The (010) face of NbCo₂B₂ (Cmc2₁) (19.0 Å slab) was studied in vdW-DF3-opt1, where its work function equals 4.67 eV.

Ba₃Rh₂BiO₉ (P3̄m1) was studied in r²SCAN, where its largest local magnetic moment (spin contribution) equals 0.818 Bohr magnetons.